ωB97M(2)//PBE0-D3(BJ) predicts that the gas-phase reaction Sc(dmap)3 + H2O → Sc(OH)(dmap)2 + Hdmap (dmap: 1-dimethylamino-2-propoxo) (remark: not checked against measurements) has a heat of reaction at 298 K (ΔH, negative if exothermic) of 12.9 kJ mol⁻¹.
ωB97M-V//PBE0-D3(BJ) predicts that the gas-phase reaction NbMe5 + NH3 → NbMe4(NH2) + CH4 (remark: not checked against measurements) has a heat of reaction at 298 K (ΔH, negative if exothermic) of -104.5 kJ mol⁻¹, a reaction free energy at 298 K and 1 bar of -101 kJ mol⁻¹, a reaction free energy at 500 K and 1 bar of -100 kJ mol⁻¹ and a reaction free energy at 700 K and 1 bar of -98 kJ mol⁻¹.
ωB97M(2)//PBE0-D3(BJ) gives the gas-phase reaction SiH3(iPr) → SiH2 + C3H8 a heat of reaction at 298 K (ΔH, negative if exothermic) of 219.1 kJ mol⁻¹.
ωB97M-V//PBE0-D3(BJ) gives the gas-phase reaction Al(N(CH3)2)2(MeCp) → AlH(N(CH3)2)(MeCp) + CH3NCH2 (remark: not checked against measurements) a ΔH_rxn at 298 K of 146.3 kJ mol⁻¹.
r²SCAN-D4//PBE0-D3(BJ) gives the gas-phase reaction N(CH3)3 → CH3N(CH2)CH3 + H (remark: not checked against measurements) a ΔH_rxn at 298 K of 365.8 kJ mol⁻¹.
ωB97M(2)//PBE0-D3(BJ) gives the gas-phase reaction chd → cyclo[CH2CHCHCHCHCH] + H (chd: 1,3-cyclohexadiene) a ΔH_rxn at 298 K of 316.6 kJ mol⁻¹.
rev-vdW-DF2//PBE0-D3(BJ) predicts that the gas-phase reaction CH2CCHC(CH2)OH → CH2CCCCH2 + H2O (remark: not checked against measurements) has a ΔH_rxn at 298 K of 120.3 kJ mol⁻¹.
ωB97M-V//PBE0-D3(BJ) predicts that the gas-phase reaction WOI3 → WI3 + O (remark: not checked against measurements) has a ΔH_rxn at 298 K of 660.7 kJ mol⁻¹.
ωB97M(2)//PBE0-D3(BJ) gives the gas-phase reaction cyclo[C(CH3)CH2CH2CH2CH2CH] → cyclo[C(CH3)CH2CH2CH2CHCH] + H (remark: not checked against measurements) a ΔH_rxn at 298 K of 352.2 kJ mol⁻¹.
ωB97M-V//PBE0-D3(BJ) gives the gas-phase reaction Hf(N(CH3)2)3Cp → Hf(CH3NCH2)(N(CH3)2)Cp + HN(CH3)2 (remark: not checked against measurements) a ΔH_rxn at 298 K of 218.2 kJ mol⁻¹.
r²SCAN-D4//ωB97X-D3(BJ) gives the gas-phase reaction MoCl5 + SiH3NHSiH3 → Mo(N(SiH3)2)Cl4 + HCl (second reactant: a molecular model of an imide bridge; surface modeled: silicon nitride) (remark: not checked against measurements) a heat of reaction ΔH at 298 K of -12.0 kJ mol⁻¹.
ωB97M-V//PBE0-D3(BJ) gives the gas-phase reaction TeH(SH) → Te + H2S (remark: not checked against measurements; spin-orbit coupling is treated only roughly) a heat of reaction at 298 K (ΔH, negative if exothermic) of 101.4 kJ mol⁻¹, a reaction free energy at 298 K and 1 bar of 71 kJ mol⁻¹, a reaction free energy at 500 K and 1 bar of 50 kJ mol⁻¹ and a reaction free energy at 700 K and 1 bar of 30 kJ mol⁻¹.
PW6B95-D3(BJ)//ωB97X-D3(BJ) predicts that the reaction of NbCl5 with N2H4 to form Nb(NH2NH)Cl4 and HCl in the gas phase (remark: the same calculation in ωB97M-V missed its lab check on transition metals' reaction enthalpies) has a heat of reaction ΔH at 298 K of -35.9 kJ mol⁻¹.
CCSD(T)//PBE0-D3(BJ) predicts that the gas-phase reaction WH2Cp2 → WH2Cp + Cp (remark: not checked against measurements; a ground state's spin is unsure) has a ΔH_rxn at 298 K of 551.2 kJ mol⁻¹.
PW6B95-D3(BJ)//ωB97X-D3(BJ) gives the gas-phase oxidative addition Rh(hfac)(CO)2 + SiH4 → RhH(SiH3)(hfac)(CO)2 (hfac: hexafluoroacetylacetonate) (remark: the same calculation in ωB97M-V missed its lab check on transition metals' reaction enthalpies) a heat of reaction ΔH at 298 K of 10.5 kJ mol⁻¹.
ωB97M-V//PBE0-D3(BJ) gives the gas-phase reaction SiMe3(NEt2) + H2O → SiMe3(OH) + HNEt2 (remark: not checked against measurements) a heat of reaction at 298 K (ΔH, negative if exothermic) of -48.2 kJ mol⁻¹, a reaction free energy at 298 K and 1 bar of -57 kJ mol⁻¹, a reaction free energy at 500 K and 1 bar of -65 kJ mol⁻¹ and a reaction free energy at 700 K and 1 bar of -73 kJ mol⁻¹.
ωB97M-V//PBE0-D3(BJ) predicts that the gas-phase reaction CH2CHNH2 → C2H2 + NH3 (remark: not checked against measurements) has a ΔH_rxn at 298 K of 139.4 kJ mol⁻¹.
ωB97M(2)//PBE0-D3(BJ) predicts that the gas-phase reaction BH2N(C(CH3)(NCH3))(CH3) → BHN(C(CH3)(NCH3))(CH3) + H (remark: not checked against measurements) has a ΔH_rxn at 298 K of 360.8 kJ mol⁻¹.
PBE0-D3(BJ)//ωB97X-D3(BJ) predicts that the exchange reaction ScBr3(g) + AlI3(g) → ScBr2I(g) + AlBrI2(g) (remark: not checked against measurements) has a heat of reaction ΔH at 298 K of 3.5 kJ mol⁻¹.
CCSD(T)//PBE0-D3(BJ) predicts that the gas-phase reaction BMe2(NHEt) → BHMe2 + HN=CHMe (remark: not checked against measurements) has a heat of reaction at 298 K (ΔH, negative if exothermic) of 224.0 kJ mol⁻¹.
ωB97M-V//PBE0-D3(BJ) predicts that the gas-phase reaction Y(NEtMe)3 → Y(NHMe)(NEtMe)2 + C2H4 (remark: not checked against measurements) has a heat of reaction at 298 K (ΔH, negative if exothermic) of 82.5 kJ mol⁻¹, a reaction free energy at 298 K and 1 bar of 28 kJ mol⁻¹, a reaction free energy at 500 K and 1 bar of -11 kJ mol⁻¹ and a reaction free energy at 700 K and 1 bar of -49 kJ mol⁻¹.
ωB97M(2)//PBE0-D3(BJ) gives the gas-phase reaction Te(NMe2)2 → TeH(NMe2) + MeN=CH2 (remark: not checked against measurements) a heat of reaction at 298 K (ΔH, negative if exothermic) of 73.1 kJ mol⁻¹.
r²SCAN-D4//PBE0-D3(BJ) predicts that the gas-phase reaction GeMe3(O2CH) → GeHMe3 + CO2 (remark: not checked against measurements) has a heat of reaction at 298 K (ΔH, negative if exothermic) of 38.0 kJ mol⁻¹.
r²SCAN-D4//ωB97X-D3(BJ) gives the gas-phase oxygen transfer CoCp(CO) + N2O → CoOCp(CO) + N2 (remark: the same calculation in ωB97M-V missed its lab check on transition metals' reaction enthalpies; a species has a lower, rearranged form) a heat of reaction ΔH at 298 K of -139.6 kJ mol⁻¹.